Computed values

Q: What does DFT (r2SCAN) give for KInO2 in P63/mmc?
A: The formation enthalpy is -1.84 eV per atom.